Computed values

compound; case; theory; remark; result
α-cristobalite SiO2(101) with 4.9 single silanols per nm²; "band of the O-H stretch of OH bonded to Si (the lower in wavenumber of 2 such; one mode per cell) at the reacting site before the step O-SiH2I* + H2O → O-SiH2(OH)* + HI (earlier: SiH2I2 binds at O-H and loses I as HI), 1.6 nm² cell"; r2SCAN+rVV10; such values missed their lab check in r2SCAN+rVV10; "harmonic frequency ω 3694 cm-1; ν_anh (Morse estimate) 3490 cm-1; harmonic wavenumber ν̃ of the deuterated analogue (D instead of H) 2691 cm-1"
c-Si; (Nᵢ–Nᵢ) defect complex, charge 0, C2h symmetry, local vibrational mode: the 2nd highest of 8, shared by the defect's N and N; HSE06 at r2SCAN's lattice; -; harmonic mode frequency ω (64-site supercell, Brillouin zone sampled at one point) 991 cm-1